{"compound": "amorphous Si3N4 with 4.3 NH2 and 4.3 NH per 100 Å² of surface", "system": "bis(ethylcyclopentadienyl)ruthenium adsorbed on a full inhibitor layer of butylamine (bound by BuNH2 → C4H11N*; 1.7 per nm²), 1.16 nm² cell", "method": "transition-state theory on HSE06-D3(BJ)//r²SCAN+rVV10", "remark": "not checked against measurements; one patch of a glass that a learned potential made; the reference layer relaxed to a lower form; the slab has a lower form; with estimated vibrations", "Arrhenius activation energy of molecular desorption at 250 °C [eV]": 0.99, "log10 of the rate coefficient for molecular desorption in s⁻¹ at 150 °C": 6.4, "log10 of the rate coefficient for molecular desorption in s⁻¹ at 250 °C": 8.7, "log10 of the rate coefficient for molecular desorption in s⁻¹ at 350 °C": 10.2}
{"compound": "an O vacancy with 2 N in place of 2 O beside it near the interface of amorphous Al2O3 on amorphous InGaZnO4", "system": "2.4 Å into the amorphous InGaZnO4 from interface 1", "method": "HSE06", "remark": "one site in one model; shallow levels aren't counted; a nearby site is lower; a lower state of another sort isn't counted; the defect moves or rebonds away from this site; includes a wider rearrangement of the stack", "stable charge state at the a-InGaZnO4 VBM [e]": 4, "q(E_F = E_CBM), a-InGaZnO4 [e]": 0.00}
{"compound": "α-aluminum fluoride", "system": "Sb_{Al}", "method": "HSE06", "remark": "a charge may not be stable", "PL band width W(300 K) for electron capture by the +1 state [eV]": 1.04}
{"compound": "H-covered Si(111)", "system": "neutral Ge atom on Si's site, 1.15 nm² cell", "method": "RPBE//r²SCAN+rVV10", "remark": "r2SCAN+rVV10 missed its lab check", "segregation energy from the eighth atomic layer to the top atomic layer (negative if favourable) [eV]": 0.11, "segregation energy from the eighth atomic layer to the second atomic layer (negative if favourable) [eV]": 0.00, "segregation energy from the eighth atomic layer to the third atomic layer (negative if favourable) [eV]": 0.00, "segregation energy from the eighth atomic layer to the fourth atomic layer (negative if favourable) [eV]": 0.00}
{"compound": "reaction acac* → CH3C(CH)O* + CH3CO* on Cu(111)", "system": "acac: acetylacetonate", "method": "optB88-vdW//rev-vdW-DF2", "remark": "not checked against measurements", "energy of reaction with all species adsorbed separately [eV]": 1.20}
{"compound": "beta-gallium oxide", "system": "S_{O}, on the 4i site with 3 Ga neighbours at a mean 1.91 Å, with the pure elements as reservoirs", "method": "r²SCAN with HSE06 band edges", "remark": "not checked against measurements", "formation energy (E_F = E_g/2) [eV]": 3.35, "energetically most favorable charge state, Fermi level halfway between VBM and CBM [e]": 0.00}
{"compound": "rutile SnO2", "space_group": "P42/mnm", "system": "B on Sn's site, charge -1, B relaxed off the site, like an interstitial beside a vacancy, no free-carrier scattering, averaged over directions", "method": "PBEsol (partly with r²SCAN force constants) + T-matrix and Boltzmann transport", "remark": "the same calculation in r2SCAN missed its lab check on dopants that give free carriers; the defect's scattering is probably a little low", "k_L (300 K, defect conc. 1e17 cm⁻³) [W/mK]": 38.3, "κ_ph (T = 300 K, n_def = 1 × 10¹⁸ cm⁻³) [W/mK]": 38.0, "lattice thermal conductivity at 300 K for a defect concentration of 1 × 10¹⁹ cm⁻³ [W/mK]": 35.1, "phonon thermal conductivity at 300 K and a defect density of 1 × 10²⁰ cm⁻³ [W/mK]": 22.8, "k_L (300 K, defect conc. 1e21 cm⁻³) [W/mK]": 9.21}
{"compound": "one K atom on suspended single-layer 1H-MoS2 with two vertically aligned S vacancies, one per face", "system": "at the transition state for passing through", "method": "r²SCAN+rVV10", "structural deformation energy of the sheet [eV]": 4.91}
{"compound": "monoclinic zirconia", "space_group": "P21/c", "system": "Re_{Zr}, net spin 3 μB at charge 0 and 2 μB at charge -1", "method": "DD-r²SCAN", "remark": "from an extrapolated curve; such barriers missed their lab check, and real ones can be far lower", "classical e⁻ capture barrier (CCD curve crossing, q_initial = 0) [eV]": 0.01}
{"compound": "amorphous multicomponent oxide with In, Ga and Zn cations in a mole ratio of 1:1:4", "system": "O atom (bonded to 1 Ga and 3 Zn; 2.91 Å from the defect) at an O vacancy holding one H (charge -1; as H on metal; the missing O was bonded to 1 Ga and 2 Zn; nearest metals Ga at 1.9 Å, Zn at 2.0 Å, Zn at 2.5 Å, Zn at 3.5 Å and Zn at 3.6 Å)", "method": "r2SCAN", "remark": "not checked against measurements; a learned potential made the glass; metals trap two of the electrons, and in HSE06 such forms are almost never as stable as charge +1; includes a lasting rearrangement of the glass; without the cell's charged background, about 0.2 eV higher per unit of positive charge; with the core hole its sign may differ", "O 1s binding energy shift in the initial-state approximation, relative to the O mean in the pristine film [eV]": 0.29, "initial-state chemical shift of the O 1s XPS binding energy from the same atom's defect-free value [eV]": 0.06}
{"compound": "gaseous AlCl2(SH)", "system": "name: dichloro(sulfanyl)aluminium", "method": "ωB97M-V//ωB97X-D3(BJ)", "contribution of aluminum 3s atomic orbitals to the molecular orbital holding the excess electron in the relaxed anion [%]": 35, "contribution of aluminum 3p atomic orbitals to the molecular orbital holding the excess electron in the relaxed anion [%]": 28, "contribution of chlorine 3p atomic orbitals to the molecular orbital holding the excess electron in the relaxed anion [%]": 14, "contribution of sulfur 3p atomic orbitals to the molecular orbital holding the excess electron in the relaxed anion [%]": 12, "residual weight of the relaxed anion's extra-electron orbital after projecting out the occupied free-atom shells [%]": 10, "RMS radius of the excess-electron orbital in the relaxed anion [angstrom]": 2.1}
{"compound": "Si(100)-(2×1), with one H on each dimer atom", "system": "reaction Si-H* + HfCp(NMe2)3 → Si-Hf(C5H5)(NMe2)2* + HNMe2 (HfCp(NMe2)3 = (cyclopentadienyl)tris(dimethylamido)hafnium), 1.18 nm² cell", "method": "HSE06-D3(BJ)//r²SCAN+rVV10", "remark": "not checked against measurements", "final-state energy with products adsorbed, relative to reactants at infinite separation [eV]": -0.83, "reaction energy including product desorption, relative to the separated reactants [eV]": -0.47, "desorption energy E_des of the gas-phase product [eV]": 0.36}
{"compound": "the reaction cyclo[C(CHCH2)CHCHCHCHCH]* → cyclo[C(CHCH)CHCHCHCHCH]* + H* on Mo(110)", "method": "harmonic transition-state theory on RPBE//rev-vdW-DF2", "log10 of the forward rate coefficient in s⁻¹ at 200 °C": 7.4, "log10 of the forward rate coefficient in s⁻¹ at 300 °C": 8.5, "log10 of the forward rate coefficient in s⁻¹ at 400 °C": 9.2, "log10 of the reverse rate constant in s⁻¹ at 300 °C, per site at unit coverages": 5.3, "log10 of the reaction probability per gas-surface collision at 300 °C": 0.0}
{"compound": "gas-phase protolysis Rh(C2H4)2Cp + HCOOH → Rh(C2H4)2(HCOO) + CpH", "method": "r²SCAN-D4//ωB97X-D3(BJ)", "remark": "the same calculation in ωB97M-V missed its lab check on transition metals' reaction enthalpies", "Δ_rH(298 K) [kJ mol⁻¹]": 73.7}
{"compound": "Al(N(CH3)2)2(acac) adsorbed on Al-terminated θ-CuAl2(001)", "system": "acac: acetylacetonate", "method": "rev-vdW-DF2", "largest C-O bond length inside the adsorbate [angstrom]": 1.51, "largest Al-N bond length inside the adsorbate [angstrom]": 1.96, "largest C-N bond length inside the adsorbate [angstrom]": 1.50}
{"compound": "α-Al2O3", "space_group": "R-3c", "system": "interstitial O, charge -2, C2 symmetry, local vibrational mode: the highest of 2", "method": "r2SCAN", "remark": "its lab check passed, but had no case like this", "harmonic frequency ω [cm⁻¹]": 982, "harmonic wavenumber for a supercell of 80 lattice sites with single-k-point sampling [cm⁻¹]": 980, "harmonic wavenumber after ¹⁶O → ¹⁸O isotopic substitution of the defect's oxygen [cm⁻¹]": 972}
{"compound": "amorphous InGaO_x (In/Ga = 1/1)", "system": "In atom (neighbours O at 2.12, 2.13, 2.15, 2.22 and 2.26 Å; H at 1.83 Å; nearest metal Ga at 3.06 Å; 1.83 Å from the defect) at interstitial H (charge -1; as H on metal; nearest metals In at 1.8 Å, Ga at 2.3 Å, Ga at 2.9 Å, In at 3.0 Å and Ga at 3.2 Å)", "method": "HSE06 ΔSCF on r²SCAN geometries", "remark": "not checked against measurements; a learned potential made the glass; usually not the lowest form at this charge; without the cell's charged background, about 0.2 eV higher per unit of positive charge", "In 3d BE shift vs. mean In BE of the defect-free film [eV]": -0.84}
{"compound": "oxidation of the SiGe model compound SiH(GeH3)F–H at the Si–H bond with HO2⁻ in aqueous solution", "system": "3 further explicit waters, etchant at 1 mol/L, multistep oxidation", "method": "ωB97M-V/SMD//B3LYP-D4", "remark": "this method missed its lab check", "E_el(reactant complex) − E_el(separated reactants) [kJ mol⁻¹]": -18.7, "electronic energy of the intermediate (IM, adduct) relative to the separated-reactant asymptote [kJ mol⁻¹]": -95.8, "electronic energy of the post-reaction complex with respect to the separated reactants [kJ mol⁻¹]": -514.1}
{"compound": "gallium nitride (GaN)", "system": "Ga_{i}–As_{N} center, charge +3", "method": "r2SCAN", "remark": "such values missed their lab check", "initial-state N 1s core-level shift (CLS) in binding energy vs. pristine bulk, mean over 2 atoms 2.4 Å from the defect centre [eV]": 1.94, "initial-state N 1s core-level shift (CLS) in binding energy vs. pristine bulk, mean over 2 atoms 2.7 Å from the defect centre [eV]": 1.47, "ΔE_B(N 1s) w.r.t. perfect bulk (initial-state approx., 1 atom, 3.1 Å from defect center) [eV]": 1.99, "ΔE_B(N 1s) w.r.t. perfect bulk (initial-state approx., 1 atom, 4.5 Å from defect center) [eV]": 0.92}
{"compound": "gas-phase dissociative electron attachment e⁻ + Ti(NH2)(NMe2) → Ti(NMe2)⁻ + NH2", "method": "ωB97M-V//ωB97X-D3(BJ)", "remark": "not checked against measurements; a structure keeps a stray imaginary mode", "thermochemical threshold E_th(0 K) [eV]": 3.28}
{"compound": "B- and P-doped silica glass with B:P:Si = 3:2:14 (simulated as Si28B6P4O75)", "system": "reaction Si-O + NH3 → Si-NH2 + H-O of one molecule with one Si-O bond, at one 1.64 Å bond picked as typical, with the attacked Si bonded to 4 O, and the leaving O to 2 Si at an angle of 128° to the bond, in the product", "method": "r²SCAN+rVV10", "remark": "the glass is a bond-switching model", "separation between the Si under attack and the departing O [angstrom]": 3.98, "separation between the Si under attack and the incoming molecule's N [angstrom]": 1.68, "interatomic distance between the reacting molecule's N and the migrating H [angstrom]": 3.43, "O(leaving)–H(transferred) distance [angstrom]": 0.97}
{"compound": "cubic indium oxide", "system": "Mg_{i}", "method": "DD-RSH-CAM", "remark": "a further charge may be stable; a lower state may be missing; this method missed its lab check", "highest stable charge q [e]": 2, "lower limit of the stable charge states [e]": 0.00}
{"compound": "gaseous Fe(C2Me2)(CO)3", "system": "name: (2-butyne)tricarbonyliron", "method": "binary-encounter-Bethe (BEB) theory on Hartree-Fock orbitals with an ωB97M-V threshold", "remark": "not checked against measurements; its ionization threshold is unsure; Hartree-Fock's electronic state may differ from DFT's", "total cross section for ionization by electron impact at 8 eV [Å²]": 0.00328, "total cross section for ionization by electron impact at 10 eV [Å²]": 0.333, "total cross section for ionization by electron impact at 12 eV [Å²]": 1.06, "total cross section for ionization by electron impact at 15 eV [Å²]": 2.20, "total cross section for ionization by electron impact at 20 eV [Å²]": 5.40, "total cross section for ionization by electron impact at 30 eV [Å²]": 11.6}
{"compound": "amorphous GaZnO_x (Ga/Zn = 2/1)", "system": "Ga atom (bonded to 4 O at 1.83 to 1.90 Å) (the highest in coupling of 3 such), defect-free, quenched sample 1", "method": "LAK on r²SCAN geometries", "remark": "such values missed their lab check; a learned potential made the glass", "C_Q(⁷¹Ga) [MHz]": 9.6}